Computed values

Compound	Space group	Case	Functional	Surface energy σ [J m-2]
tetragonal Ti6TaRh5	#123	(106) surface plane	r2SCAN meta-GGA	1.9
tetragonal Ag2ZnSnS4 (AZTS)	#121	(110) surface plane	r2SCAN+rVV10	0.6
tetragonal In3Se4	#121	(110) surface plane	r2SCAN+rVV10	0.3
orthorhombic HfTaRe	#74	(013) surface plane	r2SCAN meta-GGA	3.0
TaNbO4	P21	(010) surface	r2SCAN meta-GGA	1.4
monoclinic Sc2NiAs	#11	(111) surface plane, spin-restricted	DFT (PBEsol)	1.2
θ-dinickel silicide	-	(11-24) surface plane, spin-restricted	r2SCAN meta-GGA	2.0
tetragonal Ti2NbBi	#131	(211) surface plane	DFT-LDA	1.6
orthorhombic ThAl4Si2	#65	(010) surface plane	r2SCAN meta-GGA	1.0
trigonal Ca2Nb2O7 (calcium pyroniobate)	#162	(10-10) surface plane	r2SCAN meta-GGA	0.5
Ni6GaSi	P4/mmm	(113) surface	r2SCAN meta-GGA	2.2
orthorhombic FeB2 (iron diboride)	#62	(210) surface plane, spin-restricted	DFT (PBEsol)	3.0
orthorhombic sodium metatantalate	#62	(101) surface plane	r2SCAN meta-GGA	1.1
Fe5Ge	P-3m1	(01-11) surface	r2SCAN meta-GGA	2.2
zabuyelite (dilithium carbonate)	-	(10-2) surface plane	r2SCAN meta-GGA	0.3
hexagonal YCo3Ni2	#191	(21-31) surface plane	r2SCAN meta-GGA	2.1